Calculated properties

Compound	Space group	System	Functional	Free-carrier plasma energy [eV]
Mn-Ni compound Mn<sub>3</sub>Ni<sub>5</sub>	Cmmm	-	r2SCAN, from the optical spectrum	3.76
holmium tantalum carbide (HoTaC<sub>2</sub>)	R-3m	wavelength: 633, thickness: 10	PBEsol, from the optical spectrum	3.30
Mg-Pd-In compound Mg<sub>2</sub>Pd<sub>3</sub>In<sub>3</sub>	P6<sub>3</sub>/mcm	-	r2SCAN, from the optical spectrum	4.69
NiPt2	Pnma	-	r2SCAN, from the optical spectrum	4.49
tetragonal Bi2SrZn	#139	-	r2SCAN+rVV10, from the optical spectrum	4.06
beta-NNb<sub>2</sub>	P-31m	wavelength: 747, thickness: 10	r2SCAN+rVV10, from the optical spectrum	3.92
BHf<sub>5</sub>N<sub>4</sub>	I4/m	-	r2SCAN, from the optical spectrum	6.19
scandium indium oxide (Sc<sub>3</sub>InO)	Pm-3m	-	r2SCAN, from the optical spectrum	3.44
Ca-Au-Ga compound Ca<sub>2</sub>Au<sub>3</sub>Ga<sub>2</sub>	Cmcm	wavelength: 555, thickness: 200	PBEsol, from the optical spectrum	3.96
Nb6FeAl	Pm-3	-	r2SCAN, from the optical spectrum	2.95
lithium strontium zinc silicide (Li<sub>2</sub>SrZn<sub>2</sub>Si<sub>2</sub>)	R-3m	-	r2SCAN, from the optical spectrum	2.92
La-Sn compound La<sub>3</sub>Sn<sub>7</sub>	Cmmm	-	r2SCAN, from the optical spectrum	3.58
CNTi<sub>4</sub>	Imma	-	r2SCAN+rVV10, from the optical spectrum	2.89
gallium sulfide (Ga<sub>3</sub>S)	R-3m	-	r2SCAN+rVV10, from the optical spectrum	6.99
A15 Nb3Sn	Pm-3n	-	r2SCAN, from the optical spectrum	3.61
iron aluminum silicide (Fe<sub>4</sub>Al<sub>3</sub>Si)	I4/mmm	-	r2SCAN, from the optical spectrum	4.61